DFT results

| Crystal | Space group | Case | Theory | Remark | Result |
|---|---|---|---|---|---|
| Ta<sub>2</sub>NbN<sub>3</sub> | Cm | +2% (001) biaxial strain | rev-vdW-DF2 | doubtful | near-Fermi-level density of states (DOS, window half-width ≈ 0.2 eV) 0.054 states/eV per atom |
| Ga<sub>2</sub>AsSb | P-4m2 | 1 GPa | WC | - | near-Fermi-level density of states (DOS, window half-width ≈ 0.2 eV) 0.395 states/eV per atom |
| IrNi<sub>2</sub>Cu<sub>2</sub>Al<sub>5</sub> | Cm | -2% (001) biaxial strain | PBE | - | near-Fermi-level density of states (DOS, window half-width ≈ 0.2 eV) 0.366 states/eV per atom; energy difference ΔE with respect to the unstrained lattice 9.906 meV per atom; half-trace of the in-plane stress tensor (compression negative) -5.771 GPa |
| Ti<sub>5</sub>CN<sub>4</sub> | R-3m | - | PBE | - | near-Fermi-level density of states (DOS, window half-width ≈ 0.2 eV) 0.400 states/eV per atom |
| molybdenum monoarsenide | P6<sub>3</sub>/mmc | - | r2SCAN | - | near-Fermi-level density of states (DOS, window half-width ≈ 0.2 eV) 0.478 states/eV per atom; average Fermi velocity 5.437 10⁵ m/s |
| Hf3ZrN4 | Imm2 | +2% uniaxial strain along [010] | r2SCAN | - | near-Fermi-level density of states (DOS, window half-width ≈ 0.2 eV) 0.256 states/eV per atom; energy difference ΔE with respect to the unstrained lattice 7.399 meV per atom; uniaxial stress (tension positive) 10.21 GPa |
| ScTi<sub>2</sub>V | Pmm2 | keeping the ScHf<sub>2</sub>V lattice | PBEsol | - | near-Fermi-level density of states (DOS, window half-width ≈ 0.2 eV) 1.423 states/eV per atom; average Fermi velocity 1.692 10⁵ m/s; spin polarization near the Fermi level 13.38 %; largest local magnetic moment (spin contribution) 1.492 Bohr magnetons |
| Mn<sub>2</sub>PtNi<sub>5</sub> | Pmmm | - | PBEsol | - | near-Fermi-level density of states (DOS, window half-width ≈ 0.2 eV) 1.100 states/eV per atom; spin polarization near the Fermi level 13.58 %; largest local magnetic moment (spin contribution) 3.174 Bohr magnetons |
| LaNi2P2 | I4/mmm | - | PBEsol | - | near-Fermi-level density of states (DOS, window half-width ≈ 0.2 eV) 0.365 states/eV per atom |
| PbZnSe2 | R-3m | - | r2SCAN | - | near-Fermi-level density of states (DOS, window half-width ≈ 0.2 eV) 0.021 states/eV per atom |
| AlBNP | Cm | - | TPSS | - | near-Fermi-level density of states (DOS, window half-width ≈ 0.2 eV) 0.075 states/eV per atom |
| rutile vanadium dioxide | P4<sub>2</sub>/mnm | - | PBEsol | - | near-Fermi-level density of states (DOS, window half-width ≈ 0.2 eV) 0.502 states/eV per atom; spin polarization near the Fermi level 82.85 %; largest local magnetic moment (spin contribution) 1.014 Bohr magnetons |